When the reaction chd* → cyclo[CH2CHCHCHCHCH]* + H* on Ir(100) (chd: 1,3-cyclohexadiene) is calculated with harmonic transition-state theory on r²SCAN+rVV10//rev-vdW-DF2 (remark: the same calculation in rev-vdW-DF2 missed its lab check on barriers), the base-10 logarithm of the forward reaction rate constant in s⁻¹ at 200 °C is 13.0, the base-10 logarithm of the forward reaction rate constant in s⁻¹ at 300 °C is 13.1, the base-10 logarithm of the forward reaction rate constant in s⁻¹ at 400 °C is 13.1, the log10(k_rev/s⁻¹) at 300 °C, per site at unit coverages is 2.7 and the log10 of the reaction probability per gas-surface collision at 300 °C is 0.0.
When the reaction Rh(C2H4)2(Cp)* → Rh(C2H4)2* + (Cp)* on Rh(111) precovered with 1.9 (Cp) per nm² (slab area 1.57 × 10⁻¹⁴ cm² per cell) is calculated with harmonic transition-state theory on rev-vdW-DF2 (remark: this method missed its lab check on clean surfaces' barriers; only an estimate, as no saddle converged; may be too fast, as any rise to the separated fragments isn't counted), the base-10 logarithm of the forward reaction rate constant in s⁻¹ at 200 °C is 4.5, the base-10 logarithm of the forward reaction rate constant in s⁻¹ at 300 °C is 6.0 and the base-10 logarithm of the forward reaction rate constant in s⁻¹ at 400 °C is 7.0.